Computed values

LAK on r2SCAN geometries gives an In atom (bonded to 5 O; 3.67 Å from the defect) at interstitial H (charge +1; as a hydroxyl; nearest metals Zn at 2.4 Å, In at 2.6 Å, In at 2.8 Å, In at 2.9 Å and In at 3.0 Å) in amorphous In-Zn oxide (In:Zn = 2:1) (remark: such values missed their lab check, which had only other elements; a learned potential made the glass; the structure isn't a minimum in HSE06) a quadrupole coupling C_Q of ¹¹⁵In of -95 MHz.
r2SCAN meta-GGA gives an In atom (bonded to 5 O at 2.04 to 2.24 Å) in amorphous In-Ga-Zn oxide (In:Ga:Zn = 3:1:1) (defect-free, quenched sample 5) (remark: such values missed their lab check, which had only other elements; a learned potential made the glass) a quadrupole coupling C_Q of ¹¹⁵In of 168 MHz and a field-gradient asymmetry η of 0.37.
r2SCAN meta-GGA predicts that an In atom (bonded to 5 O at 2.04 to 2.18 Å) in amorphous indium zinc oxide with an atomic In:Zn ratio of 5:1 (pristine, quenched model 6) (remark: such values missed their lab check, which had only other elements; a learned potential made the glass) has a quadrupole coupling C_Q of ¹¹⁵In of -226 MHz and a field-gradient asymmetry η of 0.60.
r2SCAN meta-GGA gives an In atom (bonded to 5 O and 1 H; to 6 O without the defect; 2.03 Å from the defect) at an O vacancy holding two H (charge +2; as one H on metal and a hydroxyl; the missing O was bonded to 3 In and 1 Zn; nearest metals Zn at 1.8 Å, In at 2.2 Å, In at 2.3 Å, In at 2.8 Å and In at 3.0 Å) in amorphous In-Zn oxide (In:Zn = 1:1) (remark: such values missed their lab check, which had only other elements; a learned potential made the glass) a quadrupole coupling C_Q of ¹¹⁵In of 230 MHz and a field-gradient asymmetry η of 0.38.
r2SCAN meta-GGA gives an In atom (bonded to 6 O at 2.08 to 2.28 Å) in amorphous multicomponent oxide with In, Ga and Zn cations in a mole ratio of 3:2:1 (pristine, quenched model 8) (remark: such values missed their lab check, which had only other elements; a learned potential made the glass) a quadrupole coupling C_Q of ¹¹⁵In of 199 MHz and a field-gradient asymmetry η of 0.48.
r2SCAN meta-GGA predicts that an In atom (bonded to 5 O; 2.70 Å from the defect) at interstitial H (charge -1; as a hydroxyl; nearest metals In at 2.6 Å, In at 2.7 Å, In at 2.7 Å, In at 2.7 Å and In at 2.7 Å) in amorphous multicomponent oxide with In, Ga and Zn cations in a mole ratio of 4:1:1 (remark: such values missed their lab check, which had only other elements; a learned potential made the glass; the structure isn't a minimum in HSE06; it may ionize in a larger cell; metals trap two of the electrons, and in HSE06 such forms are almost never as stable as charge +1) has a quadrupole coupling C_Q of ¹¹⁵In of -169 MHz and a field-gradient asymmetry η of 0.82.